DFT results

* SrMn2F6 in No. 162, (10-11) surface, 10.5 Å thick layer: r2SCAN meta-GGA surface energy γ 0.5 J m⁻²
* Al3GaSb3As in No. 160: DFT (PBEsol) (remark: doubtful: the gap is so narrow that the bands may be inverted) harmonic mean of the directional hole effective masses 0.179 m_e
* TiTaIr2 in P4/mmm: HSE06 hybrid DFT density of electronic states g(E) within roughly 0.2 eV on either side of the Fermi level 0.260 states/eV per atom, mean carrier speed at the Fermi energy 6.424 10⁵ m/s
* Sr4CaTe5 in No. 139, (110) surface, 6.6 Å thick layer: HSE06 hybrid DFT surface energy γ 0.3 J m⁻²